Simulation summary

At the GGA-PBEsol level, Ti6CN5 (P2/m) shows a density of states within about 0.4 eV of the Fermi level of 0.388 states/eV per atom.

At the GGA-PBEsol level, the neutral Va_Pt defect in ZrPtSi2 (Pmn2_1) (simulation box of 32 atoms) shows a density of states within about 0.4 eV of the Fermi level of 0.358 states/eV per atom.

At the GGA-PBEsol level, TiMoAl6 (C2/m) shows a density of states within about 0.4 eV of the Fermi level of 0.310 states/eV per atom.

At the GGA-PBE level, the Zn_Li defect in LiFeAs (P4/nmm) (12.5% Zn substitution) (remark: doubtful) shows a density of states within about 0.4 eV of the Fermi level of 0.597 states/eV per atom, a spin polarisation near the Fermi level of -13.64 %, a net spin moment of the cell of 2.915 μB and a largest spin moment on one atom of 1.296 μB.

At the GGA-PBEsol level, the neutral Va_Al defect in 211 MAX phase Zr2AlC (simulation box of 32 atoms) shows a density of states within about 0.4 eV of the Fermi level of 0.468 states/eV per atom.

At the r²SCAN level, the Si_B defect (site 3 of 5) in B5AlSb6 (P3m1) (substitution level 1/20) (remark: doubtful) shows a density of states within about 0.4 eV of the Fermi level of 0.132 states/eV per atom.

At the GGA-PBE level, the neutral Va_C defect (next to 3 Hf and 3 Mo) in Hf2Zr2MoC5 (R-3m) (simulation box of 30 atoms) (remark: doubtful: the k-mesh, or the interpolation on it, may be too coarse) shows a density of states within about 0.4 eV of the Fermi level of 0.231 states/eV per atom.

At the LAK level, a neutral Mg-on-Sn antisite in Mg3Sn (Pm-3m) (32-atom cell) (remark: doubtful) shows a density of states within about 0.4 eV of the Fermi level of 0.403 states/eV per atom.

At the GGA-PBE level, a neutral Ge vacancy (site 4 of 4) in SnSi3Ge4 (P3m1) (32-atom cell) shows a density of states within about 0.4 eV of the Fermi level of 0.197 states/eV per atom.

At the GGA-PBE level, the As_Se defect (next to 3 Sn) in a sheet of TiSn2Se6 (substitution level 1/18) shows a density of states within about 0.4 eV of the Fermi level of 0.312 states/eV per atom.

According to r²SCAN, the Zn_Al defect in β-LiAl (Fd-3m) (12.5% Zn substitution) (remark: doubtful) has a density of states within about 0.4 eV of the Fermi level of 0.150 states/eV per atom.

At the GGA-PBE level, Ta substituting for Ti (site 1 of 2) in Ti4Si3Ge (P2/m) (12.5% Ta) shows a density of states within about 0.4 eV of the Fermi level of 0.573 states/eV per atom.